Compound & System & Functional & Remark & Log10 of the net rate per site in s⁻¹, ignoring competing reactions (150 °C) & Log10 of the net rate per site in s⁻¹, ignoring competing reactions (250 °C) & Log10 of the net rate per site in s⁻¹, ignoring competing reactions (350 °C) \\
\hline
amorphous SiO$_2$ surface with an OH density of 4.1 nm⁻² & reaction Mo(CO)6 → Mo(CO)5* + CO at a full inhibitor layer of butylphosphonic acid (bound by BuPO3H2 + OH* → PC4H10O3* + H2O; 3.4 per nm²), 10 Pa gas pressure, 1.45 nm² cell & transition-state theory on ωB97M-V//r2SCAN+rVV10 & not checked against measurements; from a constrained structure, not a true saddle; one patch of a glass that a learned potential made; the slab has a lower form; with estimated vibrations & -18.1 & -14.7 & -12.4 \\